Simulation summary

r2SCAN+rVV10//rev-vdW-DF2 predicts that the reaction CCHCH2CCCHCHC* → CCH2CHC* + CCHCHC* on Ir(111) (remark: the same calculation in rev-vdW-DF2 missed its lab check) has an activation energy (Ea) relative to the adsorbed reactant state of 1.60 eV.
r2SCAN+rVV10//rev-vdW-DF2 predicts that the ligand-dissociation step Co(CH3CH(CH2)NC(CH3)NCH(CH3)CH3)* ⟶ Co* + CH3CH(CH2)NC(CH3)NCH(CH3)CH3* at the Co(0001) surface (remark: the same calculation in rev-vdW-DF2 missed its lab check; its magnetic state may differ from rev-vdW-DF2's) has an activation energy (Ea) relative to the adsorbed reactant state of 0.98 eV.
rev-vdW-DF2 predicts that the reaction CH2C(CH2)CH2O* → tmm* + O* on Ru(10-15) (tmm: trimethylenemethane) (remark: this method missed its lab check) has an activation energy (Ea) relative to the adsorbed reactant state of 0.76 eV.
optB88-vdW//rev-vdW-DF2 gives the reaction Al(N(CH3)2)2(acac)* → Al(N(CH3)2)2* + acac* on Al/Rh-terminated RhAl(110) (acac: acetylacetonate) (remark: the same calculation in rev-vdW-DF2 missed its lab check; the saddle has no imaginary mode on a rigid slab; the barrier may be too low, as DFT didn't follow the whole path; a much lower path may exist) an activation energy (Ea) relative to the adsorbed reactant state of 1.39 eV and a transition-state energy relative to the gas-phase reactant of -0.92 eV.
optB88-vdW//rev-vdW-DF2 gives the reaction TaBr* → Ta* + Br* on N-terminated ε-TaN(10-11) (remark: the same calculation in rev-vdW-DF2 missed its lab check) an activation energy (Ea) relative to the adsorbed reactant state of 0.55 eV.
optB88-vdW//rev-vdW-DF2 gives the reaction Ru(CH3NC(CH3)NCH2)(Me-amd)(CO)2* → Ru(Me-amd)(CO)2* + CH3NC(CH3)NCH2* on Ru/Si-terminated CsCl-type RuSi(110) (Me-amd: N,N'-dimethylacetamidinate) (remark: the same calculation in rev-vdW-DF2 missed its lab check) an activation energy (Ea) relative to the adsorbed reactant state of 0.96 eV.
r2SCAN+rVV10//rev-vdW-DF2 gives the splitting of surface-bound SiI3N(C(CH3)(NCH(CH3)2))(CH(CH3)2) into surface-bound SiI3 and N,N'-diisopropylacetamidinate fragments on the Si-terminated (111) face of NiSi2 (iPr-amd: N,N'-diisopropylacetamidinate) (remark: the same calculation in rev-vdW-DF2 missed its lab check; a lower, chelated state may have been missed) an activation energy (Ea) relative to the adsorbed reactant state of 1.77 eV.
rev-vdW-DF2 predicts that the fragmentation of surface-bound MoO2(NH2)Cl2 into surface-bound MoO2Cl2 and NH2 on the (001) face of beta-Mo2N terminated by molybdenum and nitrogen (remark: this method missed its lab check) has an activation energy (Ea) relative to the adsorbed reactant state of 0.52 eV.
r2SCAN+rVV10//rev-vdW-DF2 gives the reaction CHCHCCHC* → CCHCCHC* + H* on Ni(111) (remark: the same calculation in rev-vdW-DF2 missed its lab check) an activation energy (Ea) relative to the adsorbed reactant state of 0.80 eV.
optB88-vdW//rev-vdW-DF2 predicts that the elementary step *NH → *H + *N on Rh(211) (remark: the same calculation in rev-vdW-DF2 missed its lab check) has an activation energy (Ea) relative to the adsorbed reactant state of 1.11 eV.
optB88-vdW//rev-vdW-DF2 predicts that the reaction Cu(dmap)* → Cu* + dmap* on Al-terminated θ-CuAl2(001) (dmap: 1-dimethylamino-2-propoxide) (remark: the same calculation in rev-vdW-DF2 missed its lab check; the saddle has no imaginary mode on a rigid slab; the surface itself rearranges) has an activation energy (Ea) relative to the adsorbed reactant state of 0.37 eV.
optB88-vdW//rev-vdW-DF2 gives SiCH2CHCH2* → CH2CHCH2* + Si* on the (111) face of CoSi2 terminated by Si (remark: the same calculation in rev-vdW-DF2 missed its lab check) an activation energy (Ea) relative to the adsorbed reactant state of 0.49 eV.